With r2SCAN+U, we obtain for LaMoO₃ (space group Pnma, orthorhombic) (temperature: 300, grain: 50) a Γ_4ph/Γ_total of heat-carrying phonons at room temperature (r2SCAN+U, BTE) of 8.0 %, a MFP above which phonons contribute half of κ_L at room temperature from the Boltzmann transport equation with r²SCAN+U of 41.3 nm and a r2SCAN+U lattice thermal conductivity at room temperature for a grain size of 50 nm, normalized to the bulk value of 57.7 %.